Simulation summary

crystal; system; theory; remark; log10 of the ratio of the uptake rate on W(110) to that on Si₃N₄ at 250 °C; log10 of the ratio of the uptake rate on W(110) to that on Si₃N₄ at 400 °C; log10 of the ratio of the uptake rate on W(110) to that on Si₃N₄ at 550 °C
bare W(110) versus amorphous Si3N4 with 4.3 NH2 and 4.3 NH per nm²; "initial uptake of MoO2Cl2 after the inhibitor dichlorodimethylsilane (100 Pa; a layer with a one-molecule gap in each cell wherever it stays), precursor at 10 Pa"; transition-state theory on optB88-vdW//r2SCAN+rVV10 (no better than guessing on published processes); "r2SCAN+rVV10 missed its lab check on sticking probabilities; first steps on ideal surfaces, not a film's selectivity; one patch of a glass that a learned potential made; the slab has a lower form; this approach missed its lab check on selectivity; uptake on Si3N4 is rough; uptake on W(110) may be too high"; 3.0; 2.9; 2.8